DFT results

Crystal	System	Method	Remark	Ground-state intrinsic atomic orbital (IAO) charge on the carbon atom [e]
SiO2 on the {0001} faces of 4H-SiC	C atom (bonded to 1 C at 1.56 Å and 3 Si at 1.91 to 1.94 Å; 1.7 Å from the defect's centre; 6.3 Å into the 4H-SiC from the interface at the Si face (0001) of 4H-SiC) at a Si vacancy (charge +1; spin moment 1 μB; 5.8 Å into the 4H-SiC from the interface at the Si face (0001) of 4H-SiC) in a stack	DFT-HSE06	one small model of the interface; atoms move off their sites	-0.76